{"formula": "La6AsP2Se3", "sg": "C2/m", "case": "neutral P-on-Se antisite (site 1 of 2), 36-atom cell, from the pure elements", "xc": "MACE-MPA-0 (machine-learned potential)", "formation energy [eV]": 0.84}
{"formula": "Ta5Ru6Pt", "sg": "C2/m", "case": "neutral Ru vacancy (next to 1 Pt, 5 Ru and 7 Ta), 24-atom cell, from the pure elements", "xc": "SevenNet-0 (machine-learned potential)", "formation energy [eV]": 1.76}
{"formula": "tetragonal AgAl4Ni3", "sg": "#123", "case": "neutral Al on the Ag site (Al(Ag)), supercell size: 32 atoms, reference: pure elements", "xc": "r²SCAN", "formation energy [eV]": 0.50}
{"formula": "orthorhombic Al2As3B", "sg": "#44", "case": "neutral vacant As site (Va(As)) (next to 1 B), supercell size: 30 atoms, reference: pure elements", "xc": "PBEsol", "formation energy [eV]": 3.07}
{"formula": "trigonal Cd3S2Te", "sg": "#156", "case": "neutral vacant Cd site (Va(Cd)) (next to 4 S), supercell size: 24 atoms, reference: pure elements", "xc": "PBEsol", "remark": "doubtful", "formation energy [eV]": 2.97}
{"formula": "cubic Ge7Ru3", "sg": "#229", "case": "neutral vacant Ge site (Va(Ge)) (7-fold site), 40-atom simulation cell, Ge-rich chemical potentials", "xc": "PBEsol", "formation energy [eV]": 2.38}
{"formula": "hexagonal BeNaP", "sg": "#194", "case": "neutral P on the Be site (P(Be)), supercell size: 54 atoms, reference: pure elements", "xc": "HSE06", "remark": "doubtful: it includes the strain energy of another functional's geometry", "formation energy [eV]": 2.54}
{"formula": "rhombohedral IMo3Se3", "sg": "#148", "case": "neutral vacant Mo site (Va(Mo)), supercell size: 28 atoms, reference: pure elements", "xc": "BEEF-vdW", "remark": "doubtful: it includes the strain energy of another functional's geometry", "formation energy [eV]": 1.89}